crystal  case  functional  remark  excess stress per surface in the direction of the 5.27 Å cell edge (positive values tensile) [N/m]  half the slab's total excess 2D stress perpendicular to the 5.27 Å lattice vector (tensile positive) [N/m]  magnitude of the shear component of the excess stress per face along the 5.27 Å axis [N/m]
freestanding (011)-oriented ZrO2 thin film 8 cation layers thick, cut from the ferroelectric orthorhombic Pca2_1 phase  polar axis [001], (1×2) surface cell of 76 Å² with 1 × (F⁻ adsorbed on the P+ surface, F substituted for O on the P− surface)  r2SCAN+rVV10  not checked against measurements; includes the effect of the field from its faces' net charge; it may have no barrier to the lower form; only metastable  -0.48  3.23  1.02